Calculations on the Mo_V defect in NbVCu2Ge4 in P4mm, tetragonal (1 out of 4) with DFT-r2SCAN yield a ΔE_sub of 0.37 eV.